Simulation summary

We ran r2SCAN-L on neutral selenium on the tellurium site in AgLaSeTe (No. 14) (32-atom cell) and found that its calculated largest gap near EF is 0.940 eV and its calculated E_LUMO − E_HOMO is 0.940 eV.
We ran HSEsol on the (001) surface plane of SnSr2 (No. 62) (15.0 Å film) and found that its EA is 2.3 eV.
When a bismuth-for-cadmium substitution (site 2 of 2) in BeCd3O4 (No. 31) (1 in 12) is calculated with r2SCAN+D3(BJ)-ATM, the substitutional energy is 1.1 eV.
We ran DFT-PBEsol on HfPdTi (No. 62) and found that its volume per atom is 18 Å³ per atom.
When a platinum-for-iron substitution (site 1 of 3) in CoFe7 (No. 139) (1 in 28) is calculated with DFT (LDA), the density of states within about 0.4 eV of the Fermi energy is 1.017 states/eV per atom, the spin polarisation in the vicinity of the Fermi level is 3.88 %, the net spin magnetization integrated over the cell is 68.08 μ_B and the largest local spin magnetic moment μ_spin is 2.350 μ_B.
When AlB6Hf2 (No. 191) is calculated with PET-OMat-S (machine-learned potential), the formation energy is -0.6 eV/atom.
We ran BEEF-vdW on the (010) surface plane of AgAuNi2Sn4 (No. 12) (8.2 Å film) and found that its E_vac − EF is 4.7 eV.
When a neutral Ag vacancy in BaPd2Ag4 (I4/mmm) (28-atom cell) is calculated with DFT-r2SCAN, the average nearest-neighbor outward relaxation at the defect site is -0.035 Å and the largest displacement of a host atom is 1.035 Å.
We ran DFT-HSE06 on the (110) surface of PtAgCu2 (P4/mmm) (5.9 Å film) (remark: doubtful: it includes the strain energy of another functional's geometry) and found that its γ_surf is 1.4 J m⁻².
When a nickel-for-rhodium substitution in BaP2Rh2 (No. 139) (1 in 10) is calculated with DFT-r2SCAN, the substitutional energy is 0.7 eV.
When Se substituting for O (site 1 of 14) in La2Si2O7 (P1) (1 in 28) is calculated with SevenNet-l3i5+D3(BJ) (machine-learned potential) (remark: doubtful: the cell isn't fully relaxed), the substitutional energy is 4.3 eV.
When neutral sulfur on the tin site (site 1 of 2) in PtS8Sn2Ti (No. 10) (24-atom cell) is calculated with r2SCAN+D3(BJ), the average nearest-neighbor outward relaxation at the defect site is -0.086 Å and the largest displacement of a host atom is 0.096 Å.
We ran DFT-r2SCAN on Si substituting for Al in Zr2InAl (I4/mmm) (1 in 8) and found that its substitutional energy is 0.1 eV.
When a neutral Te vacancy (next to 4 Cd) in Cd4HgSeTe4 (Cm) (30-atom cell, from the pure elements) is calculated with DFT-HSE06 (remark: doubtful: it includes the strain energy of another functional's geometry), the energy of formation is 2.9 eV.
We ran PBEsol+D3(BJ) on CaO2Zn (No. 152) and found that its CBM effective mass is 0.37 mₑ.
We ran DFT-HSE06 on the (100) surface plane of InRu3Sc2 (No. 65) (8.8 Å film) and found that its calculated energy gap is 0.0 eV.